Simulation summary

r2SCAN ΔSCF on r2SCAN+rVV10 geometries predicts that an In atom (bonded to 3 Cl) of intact adsorbed InCl3 on clean TiN(100) surface (surface coverage 0.86 nm⁻²) (remark: not checked against measurements; partly dissociated, with a bond stretched by over 18%) has an initial-state In 3d5/2 binding energy shift (vs. In bound to 3 Cl in gaseous InCl$_3$, work function of the adsorbate-free surface added) of -3.59 eV.